Calculated properties

crystal, space group, system, method, remark, result
Bi2Ca3Ba3SbH3, R32, at 4 GPa, HSE03, -, lowest optical phonon at the zone centre (negative if imaginary) 44.67 cm⁻¹
NaPVO4, I-4, on the lattice of NaBVO4, DFT (r2SCAN), "doubtful: the run may have ended in a false, metastable or unconverged electronic or spin state", density of states within about 0.2 eV of the Fermi level 0.595 states/eV per atom; spin polarisation near the Fermi level 100 %
MgHg3ZnTe5, R3m, at 3 GPa, HISS, -, volume 31.3 Å³/atom
HfTaSe4, P2/m, -, r2SCAN+D3(BJ), -, density of states within about 0.4 eV of the Fermi level 0.366 states/eV per atom; highest zone-centre vibration of the computed cell 247.3 cm⁻¹
ZnCs2F5, P4/mmm, +1% biaxial strain in the (001) plane, DFT (LDA), without LO-TO splitting, highest zone-center phonon 461 cm-1
NbCu2Ag, P4/mmm, -, DFT (r2SCAN), doubtful, resistivity from phonons at 300 K (in the basal plane) 21.12 μΩ cm; resistivity from phonons at 300 K (along c) 48.04 μΩ cm; electron-phonon coupling constant λ 0.751
FeMoV2, Fm-3m, -, SevenNet-0 (machine-learned potential), -, lowest optical phonon at the zone centre (negative if imaginary) 50.91 cm⁻¹
Mg2ZnCd3Se2Te4, C2, -, MVS, -, hole mass (harmonic mean over directions) 0.421 m_e